Computed values

| formula | system | theory | remark | integrated IR absorption intensity per cell, polarised along the surface normal [km/mol] |
|---|---|---|---|---|
| otherwise H-covered Si(110) | band of the Si-H stretch of SiH bonded to Ge and two Si (one mode per cell) at the reacting site before the step Cl* + H* → HCl(g) (at two bonded surface atoms (Si-Cl and Ge-H)), 1.3 nm² cell | rev-vdW-DF2 | not checked against measurements | 6.4 |
| α-cristobalite SiO2(101) with 4.9 single silanols per nm² | band of the antisymmetric C-H stretch of CH3 bonded to O (2 modes per cell) at the reacting site after the step O-H* + Hf(MeCp)2Me(OMe) → O-Hf(MeCp)2(OMe)* + CH4, 1.6 nm² cell | rev-vdW-DF2 | not checked against measurements; the product may have lower forms | 6.0 |